Calculations on the reaction N2H4(g) → NH2* + NH2* (dissociative adsorption; NH2 goes to the Ga atom and NH2 to the N atom) at two bonded surface atoms (bare Ga and bare N) on clean GaN(10-10) (1.32 nm² cell) with HSE06-D3(BJ)//r²SCAN+rVV10 (remark: r2SCAN+rVV10 missed its lab check on barriers; its electronic state is in doubt) yield a transition-state energy relative to the adsorbed state of 3.42 eV, a transition state energy with respect to the isolated reactants of 1.31 eV and an Ea,rev of 3.27 eV.
Calculations on cleavage of AlClI2* into AlI2* and Cl* on CoAl(110) with Al/Co termination and 6.6 preadsorbed Cl per nm² (surface cell area 0.91 nm²) with rev-vdW-DF2 (remark: this method missed its lab check on clean surfaces' barriers; the program warned about an electronic state; the layer rearranges into a higher form than its reference, and a lower one may exist; no saddle was found on the path) yield a shift in the gas-referenced energy maximum of the proposed path relative to the clean surface of 2.11 eV.
Calculations on the recoil ejection of N from the surface of initially bare Mo(110), then modified (added N: 10.7 per nm²) (kick along the outward normal to the N atom, which has 3 N-Mo bonds to the surface and lies 0.33 Å below the highest atom, 0.84 nm² cell at 0 K, one trajectory after a recoil of 10.2 eV) with r²SCAN molecular dynamics yield an outward z-displacement of N at time 4.63 fs of 0.54 Å, an outward z-displacement of N at time 9.69 fs of 1.07 Å, an outward z-displacement of N at time 14.42 fs of 1.51 Å, an outward z-displacement of N at time 20.76 fs of 2.02 Å, an outward z-displacement of N at time 27.67 fs of 2.50 Å and an outward z-displacement of N at time 36.48 fs of 3.01 Å.
Calculations on a complex of oxygen-site carbon and silicon-site tin in quartz (SiO2) in P3_221, trigonal (global-minimum configuration found for each charge state) with HSE06 (remark: the supercell may bias an open shell's anisotropy; not checked against measurements) yield a ΔEf (q = -1, EF = E_VBM) at a hydrostatic volume change ΔV/V0 = -1.5% of 76 meV, a ΔEf (q = -1, EF = E_VBM) at a hydrostatic volume change ΔV/V0 = +1.5% of -74 meV, a change in defect formation energy at -2% biaxial strain in the (001) plane for charge state -1, with the Fermi level at the VBM of 195 meV, a change in defect formation energy at +2% biaxial strain in the (001) plane for charge state -1, with the Fermi level at the VBM of -194 meV, a strain-induced shift in formation energy for the lowest-energy defect orientation, uniaxial stress along [100], -1% strain, q = -1, EF = E_VBM of 19 meV and a strain-induced shift in formation energy for the lowest-energy defect orientation, uniaxial stress along [100], +1% strain, q = -1, EF = E_VBM of -88 meV.
With LAK on r²SCAN geometries, we obtain for Ge (Fd-3m) with Zn on 3.12% of the Ge sites (1.4×10²¹ cm⁻³) (periodic array of neutral dopants, at the undoped r2SCAN lattice, no spin-orbit coupling, conduction band edge taken at L) (remark: not checked against measurements) a ΔEV on doping (host-core aligned) of 0.353 eV, a spectral weight retained by the valence band edge of 88 %, a percentage contribution of zinc to the valence band maximum (VBM) of 6.1 %, a conduction-band shift ΔEc relative to the undoped crystal, aligned at the host cores of 0.170 eV, a spectral weight retained by the conduction band edge of 92 % and a Zn character at the bottom of the conduction band of 1.2 %.
Calculations on the Si-H bond of Si(SiH3)(OH)2-H, a cluster model of Si, cleaved in water by OH⁻ with N(CH3)4⁺ (1 M pre-complexed etchant, +3 explicit H2O, associative route) with ωB97M-V/C-PCM//B3LYP-D4 (remark: this method missed its lab check) yield a Gibbs energy change ΔG for forming the prereaction complex from the separated reactants at 25 °C of -24.2 kJ mol⁻¹, a relative Gibbs energy of the intermediate adduct (25 °C, separated reactants taken as zero) of -11.3 kJ mol⁻¹, a G(TS2) − G(separated reactants) for the Si–H bond-breaking and H-transfer step at 25 °C of 19.7 kJ mol⁻¹ and a Gibbs free energy of the product complex relative to the separated reactants at 25 °C of -117.3 kJ mol⁻¹.
Calculations on a single Zr adatom on Zn(0001) with r²SCAN+rVV10 yield a closest Zn separation at the diffusion saddle point (lowest-barrier hop) of 2.65 Å, a zTS − z_top(clean) for the lowest-barrier hop of 1.87 Å, a Bader charge at the saddle point of the lowest-barrier hop of 0.82 e and an absolute Hirshfeld spin moment of the adatom at the saddle point of the easiest hop of 1.84 μ_B.
Calculations on a Ga atom (bonded to 4 O at 1.82 to 1.95 Å) in amorphous Ga-Zn oxide (Ga:Zn = 1:2) (defect-free, quenched sample 6) with LAK on r²SCAN geometries (remark: such values missed their lab check; a learned potential made the glass) yield a C_Q(⁷¹Ga) of 21.6 MHz.
Calculations on an O atom (bonded to 4 Zn; 2.64 Å from the defect) at interstitial H (charge -1; as H on metal; nearest metals Zn at 1.7 Å, Zn at 1.8 Å, Zn at 1.9 Å, Ga at 3.5 Å and In at 3.5 Å) in amorphous InGaZnO_x (In/Ga/Zn molar ratio 2/1/3) with r²SCAN (remark: such values missed their lab check; a learned potential made the glass; usually not the lowest form at this charge; includes a lasting rearrangement of the glass) yield an oxygen-17 quadrupolar coupling C_Q of 2.18 MHz and an asymmetry parameter of the nuclear quadrupole interaction of 0.80.
With r²SCAN, we obtain for an O atom (bonded to 3 In and 1 Ga; 3.99 Å from the defect) at interstitial H (charge +1; as a hydroxyl; nearest metals In at 2.3 Å, In at 2.5 Å, In at 2.8 Å, In at 2.8 Å and In at 2.8 Å) in amorphous In-Ga oxide (In:Ga = 2:1) (remark: not checked against measurements; a learned potential made the glass; without the cell's charged background, about 0.2 eV higher per unit of positive charge; with the core hole its sign may differ) an initial-state O 1s core-level binding energy shift relative to the O average in the defect-free film of 0.09 eV and an O 1s binding energy shift in the initial-state approximation, relative to the same atom without the defect of 0.06 eV.
Calculations on Ba on Ga's site in Ga3AlP4 in P-43m (an ordered alloy) with HSE06 yield a distance between Ba and its nearest neighbor P in the +1 charge state of 2.83 Å, a displacement of Ba from the lattice site in charge state +1 of 0.84 Å, a distance between Ba and its nearest neighbor P in the 0 charge state of 2.83 Å, a displacement of Ba from the lattice site in charge state 0 of 0.77 Å, a distance between Ba and its nearest neighbor P in the -1 charge state of 2.87 Å and a displacement of Ba from the lattice site in charge state -1 of 0.52 Å.
With r²SCAN, we obtain for a fluorine interstitial in ordered In0.25Al0.75As in P-43m, cubic (ordered alloy) a fluorine Bader net charge at a total defect charge of +1 of -0.87 e and a fluorine Bader net charge at a total defect charge of -1 of -0.98 e.
Calculations on tellurium-site bromine in α-MoTe2 (each chemical potential set to the energy per atom of the pure element) with HSE06 (remark: not checked against measurements) yield a formation energy with the Fermi level at midgap of 0.52 eV, a most stable charge state with the Fermi level at midgap of 1 e, an E_f(q = +1, EF = E_VBM) of -0.09 eV, an E_f(q = 0, EF = E_VBM) of 0.69 eV and an E_f(q = -1, EF = E_VBM) of 1.77 eV.
With r²SCAN on HSE06 geometries, we obtain for a complex of hafnium-site indium and a lithium interstitial in monoclinic HfO2 (charge -1, spin 1/2, about C1 symmetry, nucleus: In with 7 O at 2.14 to 2.42 Å and 1 Li at 2.42 Å, part of the defect, 4.95 Å from the atom with the most spin) (remark: this charge is never the stable one) a CQ(¹¹⁵In) of 85.1 MHz and a spin-up minus spin-down electron count in the atom's Voronoi cell of 0.001 electrons.
With r²SCAN, we obtain for argon hopping between interstitial positions in Ru in P6_3/mmc, hexagonal (highest TS for 2D diffusion in the (001) plane, Ar coordination: 7 Ru) a closest Ar-Ru contact of 2.08 Å, a separation of the argon atom from the closest ideal Ar-neighboring ruthenium lattice site of 1.51 Å and an Ar hop length of 1.60 Å.
With HSE06, we obtain for near-interface Zn_Hf in an a-HfO2/a-InGa3Zn2O8 stack (at a depth of 0.9 Å in amorphous HfO2 from interface 2, 6-fold coordinated by O) (remark: one site in one model) a net spin polarization N↑ − N↓ in charge state +1 of 1 μ_B, a shortest bond distance from the Zn atom, to a neighbouring O, charge state +1 of 1.897 Å, a net atomic charge on the Zn atom from IAO population analysis, charge state +1 of 1.52 e and a Hirshfeld spin on the main spin-bearing atom, O, q = +1 of 0.48 μ_B.
Calculations on indium-site cerium in zinc-blende InP with HSE06 yield a distance between Ce and its nearest neighbor P in the 0 charge state of 2.73 Å and a displacement of Ce from the lattice site in charge state 0 of 0.34 Å.
Calculations on W replacing Al at the Σ7 (321) symmetric tilt boundary about [-111] in CsCl-type RuAl (solute on the Al site 2.9 Å away from the interface plane, boundary area of 1.00 nm² per solute atom) with r²SCAN (remark: not checked against measurements) yield a solute segregation energy, referenced to a substitutional site in bulk RuAl (negative values favour segregation) of 0.19 eV.
Calculations on silicon-site nickel in ZrSiO4 in I4_1/amd, tetragonal with HSE06 yield a distance between Ni and its nearest neighbor O in the +1 charge state of 1.68 Å, a displacement of Ni from the lattice site in charge state +1 of 0.00 Å, a distance between Ni and its nearest neighbor O in the 0 charge state of 1.73 Å, a displacement of Ni from the lattice site in charge state 0 of 0.00 Å, a distance between Ni and its nearest neighbor O in the -1 charge state of 1.79 Å and a displacement of Ni from the lattice site in charge state -1 of 0.00 Å.
With HSE06, we obtain for an O vacancy with 2 H atoms added near the interface between Al2O3 and GaN(0001) (Ga-face (0001) GaN/a-Al2O3 interface 1, 4.8 Å into the Al2O3) (remark: one site in one model; shallow levels aren't counted; the passivant doesn't stay bonded at the defect; a nearby site is lower; a lower state of another sort isn't counted) a lowest-energy charge state with the Fermi level at the GaN valence band edge of 4 e and a stable defect charge state at EF = EC of GaN of 0.00 e.
Calculations on Cu substituting for Si at the coincidence interface of tetragonal MoSi2(110) with Si-terminated 3C-SiC(111) (one solute atom per 0.71 nm², matched at 4:9 surface cells, rotated by 0.1°, SiC strained by -2% and -2.3%) with PBEsol (remark: not checked against measurements; an idealized interface, with no sites tried inside the SiC) yield a segregation energy at the most stable site, relative to a substitutional site in bulk MoSi2 (negative = favorable segregation) of -0.19 eV.
Calculations on tetragonal (P42/nmc) Hf0.5Zr0.5O2 with Al on 3.12% of the cation sites and P on 3.12% of the cation sites (stress-free, one quasi-random Hf15Zr15AlPO64 cell) with HSE06 (remark: not checked against measurements; the tetragonal cell is distorted, and is tetragonal only on average; the cell is held, and may deform if free) yield an average high-frequency dielectric constant ε∞ of 4.49.
Calculations on the gas-phase ligand exchange MoF5 + SiCl4 → MoClF4 + SiCl3F with ωB97M-V//ωB97X-D3(BJ) (remark: not checked against measurements) yield an enthalpy change from reactants to products at 298 K of -52.0 kJ mol⁻¹, a reaction free energy ΔG at 100 °C and 1 bar of -54.0 kJ mol⁻¹, a reaction free energy ΔG at 200 °C and 1 bar of -54.8 kJ mol⁻¹, a reaction free energy ΔG at 300 °C and 1 bar of -55.8 kJ mol⁻¹ and a reaction free energy ΔG at 400 °C and 1 bar of -56.8 kJ mol⁻¹.
Calculations on the aqueous cleavage of the Ge-O bond of Ge(OH)F2-OSiH3 (a cluster model of SiGe's oxide) by HF2⁻ (3 further explicit waters, etchant at 1 mol/L, associative path) with PBE0-D3(BJ)/SMD//B3LYP-D4 (remark: this method missed its lab check; in ωB97M-V/SMD it lies below a neighboring minimum, so is no barrier from that side) yield a ΔG at 25 °C from the separated reactants to the first transition state (Ge–F bond formation with hydrogen transfer) of 18.8 kJ mol⁻¹ and a Gibbs free energy change at 25 °C from the isolated reactants to the third transition state (transfer of hydrogen) of -35.6 kJ mol⁻¹.
Calculations on gaseous Y(EtCp)2 (name: bis(ethylcyclopentadienyl)yttrium) with G0W0@ωB97X-D3(BJ)//ωB97X-D3(BJ) (remark: not checked against measurements) yield a vertical ionization energy from occupied level 7 (counted from the HOMO, degenerate levels as one) of 12.6 eV, a vertical ionization energy from occupied level 8 (counted from the HOMO, degenerate levels as one) of 13.1 eV, a vertical ionization energy from occupied level 9 (counted from the HOMO, degenerate levels as one) of 13.4 eV, a vertical ionization energy from occupied level 10 (counted from the HOMO, degenerate levels as one) of 13.5 eV, a vertical ionization energy from occupied level 11 (counted from the HOMO, degenerate levels as one) of 13.6 eV and a vertical ionization energy from occupied level 12 (counted from the HOMO, degenerate levels as one) of 14.5 eV.
Calculations on Si on Al's site next to Si on Al's site in zinc-blende AlAs in F-43m (charge 0, Cs symmetry, local vibrational mode: the highest of 6 found about its light atoms) with r²SCAN (remark: the defect has a further local mode, which wasn't calculated; may lie within the host's longitudinal optical band) yield a harmonic frequency ω of 408 1/cm and a harmonic vibrational frequency (64-site supercell, single k-point) of 411 1/cm.
Calculations on an O atom (bonded to 2 In and 1 Ga; 3.86 Å from the defect) at an O vacancy (charge +2; the missing O was bonded to 1 In and 2 Ga; nearest metals Ga at 1.9 Å, Ga at 2.1 Å, In at 2.1 Å, In at 3.3 Å and Ga at 3.5 Å) in amorphous InGaZnO_x (In/Ga/Zn molar ratio 3/2/1) with HSE06 on r²SCAN geometries (remark: such values missed their lab check; a learned potential made the glass; includes a lasting rearrangement of the glass; the sign means little, as η is near 1) yield an oxygen-17 quadrupolar coupling C_Q of 5.79 MHz.
Calculations on a Ga vacancy near the Si3N4/Al0.25Ga0.75N interface, polar faces (distance into Al0.25Ga0.75N from interface 1 of 5.8 Å, interface 1 being the metal-polar (0001) face of Al0.25Ga0.75N against Si3N4, neighbours 4 N) with HISS (remark: one site in one model; the same calculation in HSE06 missed its lab check) yield a spacing of the (q/q−1) and (q+1/q) charge transition levels, U_eff = ε(q/q−1) − ε(q+1/q), at q = -1 of 0.59 eV and a spacing of the (q/q−1) and (q+1/q) charge transition levels, U_eff = ε(q/q−1) − ε(q+1/q), at q = -2 of 0.49 eV.
With ωB97X-D3(BJ), we obtain for the transition state of the gas-phase abstraction Ga(CH3)3 + CF3 → Ga(CH2)(CH3)2 + CHF3 (doublet path) a length of the C-H bond being cleaved of 1.29 Å, a Mayer bond order of the breaking C–H bond of 0.62, a forming C–H bond length of 1.42 Å and a Mayer bond order between the bond-forming C and H atoms of 0.41.
With rev-vdW-DF2, we obtain for SiH3Cl* dissociation to SiH2Cl* + H* on the (112) face of Si-terminated tetragonal WSi2 carrying 4.8 CH3 per nm² (surface cell area 1.24 nm²) (remark: this method missed its lab check on clean surfaces' barriers; the surface itself rearranges; the layer rearranges into a higher form than its reference, and a lower one may exist) an activation barrier relative to the adsorbed reactant of 1.34 eV, a reverse activation energy relative to the separately adsorbed products of 1.57 eV and a transition-state level on the energy profile, with the gas-phase reactant as zero of 1.11 eV.
Calculations on P-segregated Cu(001)/TiN(001) coincidence interface (solute in place of Cu, 1.6 Å away from the interface plane, areal density one solute per 0.83 nm², 13:9 cell matching, rotation angle 33.7°, TiN in-plane strains of 1.5% and 1.5%) with r²SCAN (remark: not checked against measurements; an idealized interface, with no sites tried inside the TiN) yield an E_seg relative to a substitutional site in bulk Cu (negative if bound) of -1.02 eV.
Calculations on Na-doped monoclinic ZrO2 (P21/c) with Na on 6.25% of cation sites and charge-compensating vacancies on 4.69% of O sites (cell and ions relaxed to zero stress, single Zr30Na2O61 SQS cell) with HSE06 on r²SCAN+rVV10 geometries (remark: not checked against measurements) yield an energy relative to the polar orthorhombic Pca2_1 phase of -67.8 meV per formula unit.